Simulation summary

crystal & space group & system & method & remark & result \\
\hline
pair of neutral Mg and V atoms in vacuum & - & lowest electronic state found, head-on collision, by centre-of-mass energy & scalar-relativistic PBE0 & not checked against measurements & minimum approach distance at an energy of 1 eV 2.091 angstrom; minimum approach distance at an energy of 3 eV 1.832 angstrom; minimum approach distance at an energy of 10 eV 1.476 angstrom; minimum approach distance at an energy of 30 eV 1.182 angstrom; minimum approach distance at an energy of 100 eV 0.899 angstrom; minimum approach distance at an energy of 300 eV 0.630 angstrom \\
TiN(100) (clean surface) & - & tricarbonyl(1,3-cyclohexadiene)ruthenium adsorbed on a full inhibitor layer of butylphosphonic acid (bound by BuPO3H2 → PC4H10O3* + ½ H2; 5.6 per nm²), 1.78 nm² cell, gas at 10 Pa & transition-state theory on r2SCAN+rVV10 & not checked against measurements; its electronic state is in doubt; with estimated vibrations & log10(equilibrium coverage) of the molecularly adsorbed species at 250 °C, as a fraction of sites and with reactions neglected -11.4 \\
niobium-doped 2H-MoS2 (P63/mmc) at a doping level of 3.7×10²⁰ atoms/cm³ (2% Mo-site substitution) & - & bulk layered crystal, periodic array of neutral dopants, at the undoped r2SCAN+rVV10 lattice, no spin-orbit coupling & r2SCAN on r2SCAN+rVV10 geometries & not checked against measurements & Fermi velocity relative to that of the undoped band, corrected for supercell zone folding 0.98; spectral weight retained by the unfolded band at E_F 89 %; Nb contribution to the band at the Fermi level 3.3 %; contribution of the replaced host atom to the band at the Fermi surface before doping 1.4 % \\
clean α-Al2O3(0001) surface & - & ordered monolayer of the phosphonic acid C12H27O3P (R-PO(OH)2 → RPO3H* + H*, R = dodecyl, H* on a surface anion), 2.56 molecules per nm², 1 per cell & rev-vdW-DF2 & this kind of calculation missed its lab check; protons moved, so the layer isn't quite the equation's product; includes a rearrangement of the surface & monolayer thickness d between the uppermost atoms of the uncoated substrate and of the molecules, neglecting H 10.5 angstrom \\
3-layer stack of GaSe in AbbA CaaC AbbA stacking & - & sites lettered from the bottom, anions in capitals & DFT-LDA & not checked against measurements & E_v vs. top-surface vacuum level -5.433 eV; conduction band minimum relative to the top vacuum level -4.106 eV \\
amorphous In-Zn oxide (In:Zn = 1:1) & - & In atom (bonded to 5 O at 2.03 to 2.40 Å), defect-free, quenched sample 2 & r2SCAN meta-GGA & such values missed their lab check, which had only other elements; a learned potential made the glass & QCC C_Q for In-115 230 MHz; electric field gradient asymmetry parameter 0.28 \\
beta-Si3N4 & - & Ta_i, charge -2, spin 1/2, about C1 symmetry, nucleus: Ta with 5 N at 2.39 to 2.69 Å and 3 Si at 2.46 to 2.70 Å, part of the defect and with the most spin & HSE06 hybrid DFT & a lower, rearranged state exists & Voronoi spin population of the atom 0.787 electrons; N_s↑ − N_s↓ in the atom's PAW sphere 0.275 electrons; p-orbital spin population in the atom's PAW sphere -0.002 electrons; d-projected spin magnetization within the atom's PAW sphere 0.569 electrons \\
amorphous In-Ga-Zn oxide (In:Ga:Zn = 3:1:1) & - & O atom (bonded to 3 In and 1 Zn; 2.66 Å from the defect) at an O vacancy holding one H (charge -1; as H on metal; the missing O was bonded to 2 In and 2 Zn; nearest metals Ga at 1.6 Å, In at 1.6 Å, Zn at 2.1 Å, Ga at 3.2 Å and Zn at 3.4 Å) & r2SCAN meta-GGA & such values missed their lab check; a learned potential made the glass; it may ionize in a larger cell; metals trap two of the electrons, and in HSE06 such forms are almost never as stable as charge +1 & ¹⁷O C_Q 3.17 MHz; electric field gradient asymmetry parameter 0.44 \\
gas-phase dissociative electron attachment e⁻ + Ru(allyl)I(CO) → Ru(allyl)I⁻ + CO & - & - & PBE0-D3(BJ)//ωB97X-D3(BJ) & not checked against measurements & reaction threshold energy from thermochemistry at 0 K 0.34 eV \\
Ir & Fm-3m, no. 225 & type A step (close-packed edge, {100}-type riser) between (111) terraces, unreconstructed, one layer high, from the vicinal (557) surface with terraces 13.3 Å wide & GGA-PBEsol & the same calculation in r2SCAN+rVV10 missed its lab check & step energy per repeat unit along the edge 727 meV; formation energy per unit length of step edge 268.1 meV/Å \\
diffusion of Cl along the coincidence interface between Cu(111) and N-terminated TiN(111) & - & matched at 4:3 surface cells, rotated by 30°, TiN strained by -2.4% and -2.4% & RPBE & the same calculation in r2SCAN missed its lab check; an idealized interface & E_seg relative to the most stable bulk Cu site (negative = bound) -0.82 eV \\
C/Ta(110) & - & 1.6 C atoms/nm², most stable site & rev-vdW-DF2 & - & C vibrational frequency (lowest of three modes, frozen lattice) 299 cm⁻¹; C local vibrational mode (LVM) frequency, middle of three, host frozen 530 cm⁻¹; frozen-host frequency of the hardest of the three vibrational modes of the carbon atom 803 cm⁻¹ \\
surface reaction SiH3F_ads → SiH3_ads + F_ads on CoSi(100), Co/Si termination & - & - & rev-vdW-DF2 & the saddle has no imaginary mode on a rigid slab; it probably has a faster way to split & F-Si separation at the saddle point for the dissociating bond 2.12 angstrom; net Bader charge on the adsorbate in the activated complex -0.52 e; zero-point energy correction to the forward activation energy -0.02 eV \\
TaCl2I⁻ formation by electron attachment to gas-phase TaCl3I with loss of a neutral chlorine atom & - & - & B2GP-PLYP-D3(BJ)//ωB97X-D3(BJ) & not checked against measurements & reaction threshold energy from thermochemistry at 0 K 3.02 eV \\
reaction 3 Al(CH3CH(CH2)CH3)3(g) + RhF6(g) → RhAl(s) + 2 AlF3(g) + 9 CH3C(CH2)CH3(g) + 9/2 H2(g) & - & - & optB88-vdW//rev-vdW-DF2 & this method missed its lab check, putting depositions too far uphill & ΔE_elec of reaction -10.54 eV; reaction free energy at 200 °C with each gas at 1 bar -20.02 eV; reaction free energy at 300 °C with each gas at 1 bar -21.72 eV; reaction free energy at 400 °C with each gas at 1 bar -23.42 eV \\
gaseous InFI & - & name: fluoroiodoindium & ωB97X-D3(BJ) & - & harmonic frequency ω_1 (of 3 modes, lowest first) 91 cm⁻¹; harmonic frequency ω_2 (of 3 modes, lowest first) 206 cm⁻¹; harmonic frequency ω_3 (of 3 modes, lowest first) 566 cm⁻¹ \\